Simulation summary

* hexagonal In$_2$SeS in #187, +1% (0001) biaxial strain: r2SCAN+D3(BJ) calculated bandgap 0.81 eV
* GeV2C2Sn in I-4m2: DFT-HSE06 calculated bandgap 0.00 eV
* rhombohedral Lu$_3$IrO in #167: vdW-DF-C09 calculated bandgap 0.00 eV
* CAuClSe in Cmcm, -1% biaxial strain in the (010) plane: HSE06+D3 calculated bandgap 2.94 eV
* monoclinic In$_2$GaTeSe$_2$ in #8: HSE06+D3 calculated bandgap 1.22 eV
* tetragonal CrAl in #141: TASK calculated bandgap 0.00 eV
* rhombohedral Cd$_7$HgSeTe$_7$ in #160: DFT-HSE06 calculated bandgap 0.94 eV
* rhombohedral Cs$_3$TeO$_3$F$_3$ in #146: DFT-HSE06 calculated bandgap 4.71 eV
* triclinic As$_2$S$_3$ (arsenic trisulfide) in #2: sX-LDA calculated bandgap 2.36 eV [experiment: As2S3 (amorphous): optical gap 2.4 eV (Tauc gap, bulk glass, approximate)]
* tetragonal Ba$_2$FeNbO$_6$ (barium iron niobate) in #123, P4/mmm configuration, 67% heteroatomic pairs: PBEsol+DMFT calculated bandgap 1.21 eV
* monoclinic MgZnHg$_4$Te$_6$ in #8: r2SCANh calculated bandgap 0.81 eV
* monoclinic C$_6$H$_2$F$_4$O$_2$ in #14, (010) plane strained biaxially by +3%, remaining dimensions unchanged: HSE06+D3(BJ) calculated bandgap 4.30 eV
* C3H5AuFN in P21/m: rVV10 calculated bandgap 3.40 eV
* monoclinic MoTlOCl$_4$ in #5, +3% strain along [001], no Poisson relaxation: TASK calculated bandgap 0.81 eV
* cubic Sc$_3$Tl in #221: DFT-PBEsol calculated bandgap 0.00 eV
* monoclinic MoPt$_2$Se$_5$Te in #8: DFT-HSE06 calculated bandgap 0.49 eV
* TaWS2Se2 in P-3m1: r2SCAN+D3(BJ) calculated bandgap 0.00 eV
* orthorhombic PtSeO$_4$ in #63, P = 7.5 GPa: GW (G₀W₀@HSE06) calculated bandgap 2.21 eV
* Pt2Ni2AgRu3 in Pmm2: DFT-HSE06 calculated bandgap 0.00 eV
* rhombohedral Pb$_4$CdSe$_3$Te$_2$ in #166: PBE0 calculated bandgap 1.52 eV
* monoclinic C$_4$H$_{10}$N$_2$S$_4$ in #14, [010]–[001] shear strain: +1.5%: r2SCAN+D4 calculated bandgap 0.60 eV
* tetragonal PuGa in #139: DFT-HSE06 calculated bandgap 0.00 eV
* rhombohedral AlSCl in #160: M06-HF calculated bandgap 10.10 eV
* AlB2-type manganese diboride: HSE12s (remark: not the ground state) calculated bandgap 0.00 eV [experiment: band gap 0 eV (a metal, no gap)]